Simulation summary

| formula | system | theory | remark | Arrhenius parameter E_a of molecular desorption at 250 °C [eV] | log10 of the rate coefficient for molecular desorption in s⁻¹ at 150 °C | log10 of the rate coefficient for molecular desorption in s⁻¹ at 250 °C | log10 of the rate coefficient for molecular desorption in s⁻¹ at 350 °C | log10 of the rate coefficient for molecular desorption in s⁻¹ at 450 °C |
|---|---|---|---|---|---|---|---|---|
| low-cristobalite SiO2(101) carrying 4.9 single (non-geminal) silanols per nm² | RuO4 adsorbed, 1.63 nm² cell | transition-state theory on HSE06-D3(BJ)//r²SCAN+rVV10 | not checked against measurements | 0.36 | 10.9 | 11.7 | 12.2 | 12.6 |